Calculated properties

1. α-cristobalite SiO2(101) surface with 4.9 single silanol groups/nm², reaction Ge-O-H* + ZnEt2 → Ge-O-ZnEt* + C2H6 (next cycle's ligand exchange; following O-H* + GeCl4 → O-GeCl3* + HCl and then O-GeCl3* + H2O → O-GeCl2(OH)* + HCl and then O-GeCl2(OH)* + H2O → O-GeCl(OH)2* + HCl and then O-GeCl(OH)2* + H2O → O-Ge(OH)3* + HCl; the grafted Ge is bonded to one O of the surface), 1.63 nm² cell: transition-state theory on r2SCAN+rVV10 (remark: this method missed its lab check on barriers) log10 of the rate of crossing the barrier in s⁻¹ (from the gas at 1 Torr, per free site, 100 °C) 1.3, log10 of the rate of crossing the barrier in s⁻¹ (from the gas at 1 Torr, per free site, 200 °C) 1.1, log10 of the rate of crossing the barrier in s⁻¹ (from the gas at 1 Torr, per free site, 300 °C) 1.1, log10 of the rate of crossing the barrier in s⁻¹ (from the gas at 1 Torr, per free site, 400 °C) 1.0, log10 of the rate constant of crossing the barrier in s⁻¹ (from the adsorbed state, 100 °C) 3.2, log10 of the rate constant of crossing the barrier in s⁻¹ (from the adsorbed state, 200 °C) 5.2
2. SH,H-co-terminated Ge(100)-(2×1), one SH and one H per dimer, with same-side placement of every SH in the row, etch step (*Ge)2(*GeH)Ge(SH) + HCl(g) → (*Ge)(*GeH)GeCl(SH) + *GeH (HCl breaking the Ge-Ge back bond), at a site where one Ge atom starts bonded to S at 2.26, Ge at 2.45, Ge at 2.46, Ge at 2.50 Å, 1.28 nm² cell: transition-state theory on HSE06-D3(BJ)//r2SCAN+rVV10 (remark: r2SCAN+rVV10 missed its lab check on barriers; a lower path may exist) log10 of the rate of crossing the barrier in s⁻¹ (from the gas at 1 Torr, per free site, 25 °C) -15.0, log10 of the rate of crossing the barrier in s⁻¹ (from the gas at 1 Torr, per free site, 250 °C) -7.4, log10 of the rate of crossing the barrier in s⁻¹ (from the gas at 1 Torr, per free site, 600 °C) -3.2, log10 of the rate constant of crossing the barrier in s⁻¹ (from the adsorbed state, 25 °C) -10.0, log10 of the rate constant of crossing the barrier in s⁻¹ (from the adsorbed state, 250 °C) -0.2, log10 of the rate constant of crossing the barrier in s⁻¹ (from the adsorbed state, 600 °C) 5.1